DFT results

PBEsol gives a niobium atom occupying a uranium lattice site (Nb(U)) in UAu2Al (Pnma) (1 in 8) (remark: not the ground state) a near-Fermi-level density of states (DOS, window half-width ≈ 0.4 eV) of 1.686 states/eV per atom, a spin polarization near the Fermi level of 68.88 %, a total magnetization of the cell of 16.55 Bohr magnetons and a maximum local spin moment of 2.116 Bohr magnetons.